Simulation summary

According to GFN1-xTB (tight binding), AlB3N4 in Imm2 (remark: doubtful: it relaxed to a cell whose proportions differ from the given one's by over 8%) has a reciprocal of the direction-averaged inverse hole effective mass of 1.353 mₑ. According to r2SCAN meta-GGA, WAu4 in I4/m (-2% uniaxial strain along [100]) has a mean atomic volume of 17.0 Å3/atom. According to DFT (PBEsol), Au7Ag2In2 in C2/m has a calculated electronic band gap of 0.00 eV. At the rSCAN level, Fe3PtNi2 in Pmma (remark: doubtful: it includes the strain energy of another functional's geometry) shows a heat of formation of -0.16 eV atom⁻¹. According to HSE06 hybrid DFT, NiSiP2 in P-4m2 (+1% biaxial strain in the (001) plane) has a calculated electronic band gap of 0.00 eV. At the HSE06 hybrid DFT level, SiGe in P4322 shows a heat of formation of 0.01 eV atom⁻¹. At the r2SCAN meta-GGA level, La2Co2PbGe3Si2 in C2 shows a density of states N(E) averaged over approximately E_F ± 0.4 eV of 0.368 states/eV per atom. At the r2SCAN meta-GGA level, Zr2Sn in P4/nmm shows a bulk modulus of 105 GPa. At the PET-MAD-S 1.6 (machine-learned potential) level, NbPtCu4 in F-43m (+3.6% biaxial strain in the (001) plane) shows a mean atomic volume of 13.4 Å3/atom. At the PET-OMAD-S (machine-learned potential) level, ordered Al0.5Ga0.5VO4 in P-1 shows a Hill shear modulus of 87.41 GPa, a Hill-averaged Young's modulus of 221.3 GPa, a Poisson's ratio (Voigt–Reuss–Hill average) of 0.266, a longitudinal wave speed c_L in a polycrystal of 7.584 km/s, a shear sound speed (polycrystalline) of 4.285 km/s and an elastic Debye temperature θ_D of 670.1 K. According to rev-vdW-DF2, AgSnGaF6 in P3 (+0.75% biaxial strain in the (0001) plane) has a ΔE vs. the undeformed cell of 0.235 meV atom⁻¹ and an avg. in-plane stress (+ = tension) of 0.704 GPa. At the PET-OMat-S (machine-learned potential) level, ZrTaGaC in P-6m2 shows a shear sound speed (polycrystalline) of 3.151 km/s and an elastic Debye temperature θ_D of 415.6 K.